compound; space group; theory; hole mass (harmonic mean over directions) [m_e]
rocksalt rubidium hydride; -; AM05; 0.838
BiNbO4; Cmmm; GGA-PBEsol; 0.349